{"formula": "monoclinic cesium sodium yttrium chloride (CsNa2YCl6)", "sg": "P21", "xc": "r2SCAN+rVV10", "calculated density [g/cm³]": 2.87, "energy relative to competing phases [meV/atom]": 42, "cohesive energy of the solid [eV/atom]": 3.94}
{"formula": "D022 VNi3 (112)", "sg": "I4/mmm", "xc": "learned potential, on a structure that it relaxed and DFT didn't", "hydrogen adatom adsorption energy Ead predicted by an ML potential on its own relaxed structure [eV]": -0.67, "MLIP adsorption energy of OH (MLIP-relaxed structure) [eV]": -0.93, "MLP-predicted Ead of H minus that of OH on the MLP-relaxed structure [eV]": 0.26}
{"formula": "C14 Laves phase Mo2Ni3Si", "xc": "r2SCAN meta-GGA", "calculated density [g/cm³]": 9.11, "cohesive energy of the solid [eV/atom]": 5.33, "total DOS at the Fermi energy [per eV per atom]": 0.71}
{"formula": "rhombohedral SnCO3", "sg": "R-3c", "xc": "HSE06 hybrid DFT", "theoretical smallest direct band-gap energy Eg,dir [eV]": 4.27}